Computed values

Q: What does r2SCAN give for WS2:Nb ([Nb] = 10^20.7 cm⁻³, growth temperature 700 °C, anion share 1) (remark: an upper limit)?
A: The common logarithm of the compensating charge per cubic centimetre is 12.